Simulation summary

[HSE06 at r2SCAN's lattice] bixbyite In2O3 (Ia-3), interstitial H next to interstitial O, charge -1, C3 symmetry: d(H···O) from the defect H to the closest acceptor it faces = 2.351 Å, O–H bond length at the defect = 0.962 Å
[r²SCAN] α-Al2O3 (R-3c), N on O's site next to interstitial H, charge 0, C1 symmetry, atom: the defect's H, with 1 N as neighbours: H···A distance (A = nearest acceptor faced by N–H, here O) = 1.87 Å, donor–acceptor distance d(N···O) for the closest acceptor faced by N–H = 2.69 Å, ∠N–H···O (nearest acceptor faced by N–H) = 135 °
[r²SCAN] quartz (SiO₂) (P3₂21), H–Al complex (Hᵢ–Al_Si), charge 0, C1 symmetry, atom: the defect's H, with 1 O as neighbours: d(H···O) to the closest acceptor that O–H points towards = 2.19 Å, O···O distance to the nearest acceptor that the O–H bond points toward = 3.17 Å, ∠O–H···O (nearest acceptor faced by O–H) = 177 °
[r²SCAN] tetragonal Hf1 O4 Si1 (I4₁/amd), H–vacancy complex (Hᵢ–Vac_Hf), charge -3, C1 symmetry, atom: the defect's H, with 1 O as neighbours: d(H···O) to the closest acceptor that O–H points towards = 2.19 Å, O···O distance to the nearest acceptor that the O–H bond points toward = 2.92 Å, ∠O–H···O (nearest acceptor faced by O–H) = 131 °